First-principles data

When the (312̄) Y₄N₂SeS₂ surface (C2/m, #12) is calculated with DFT (r2SCAN), the E_surf is 0.72 J/m².
When GeSbAsSe₅ (P2₁2₁2₁, #19) is calculated with r2SCAN+rVV10, the formation energy from the elements is -0.24 eV/atom.
We ran r2SCAN+rVV10 on lutetium yttrium copper germanide (LuY₅Cu₆Ge₆) (P31m, #157) and found that its total magnetic moment per atom is 0.00 μ_B/atom.
When a (210)-oriented surface of Mn-Co compound Mn₃Co (P4₂/mnm, #136) is calculated with DFT (r2SCAN), the E_surf is 1.87 J/m².
We ran r2SCAN+rVV10 on ScAlP2 (Pmn21) and found that its D_calc is 2.83 g cm⁻³, its energy relative to the most stable decomposition products is 27 meV/atom, its atomization energy per atom is 4.95 eV/atom and its total density of states (TDOS) at EF is 0.06 per eV per atom.
We ran r2SCAN+rVV10 on InSnSiSb (P1) and found that its D_calc is 5.14 g cm⁻³, its energy relative to the most stable decomposition products is 67 meV/atom, its atomization energy per atom is 3.46 eV/atom and its total density of states (TDOS) at EF is 0.02 per eV per atom.
We ran DFT (r2SCAN) on the V-Mn compound VMn₂ (P3̄m1, #164) and found that its mean atomic volume is 14.0 Å3/atom.
We ran r2SCAN+rVV10 on Bi2SiS5 (P-1) and found that its D_calc is 4.64 g cm⁻³ and its atomization energy per atom is 3.66 eV/atom.
We ran DFT (r2SCAN) on gallium carbide (Ga₅C) (C2, #5) and found that its calculated Eg is 0.00 eV.
We ran r2SCAN+rVV10 on ZnInSbTe (R3̄m, #166) and found that its modulus of rigidity is 15 GPa and its Young's modulus is 39 GPa.
We ran r2SCAN+U on Ni3Fe2SnO8 (P2/m) and found that its D_calc is 5.76 g cm⁻³.
When yttrium silver tantalum telluride (YAgTa₂Te₆) (Cm, #8) is calculated with r2SCAN+rVV10, the calculated Eg is 0.00 eV.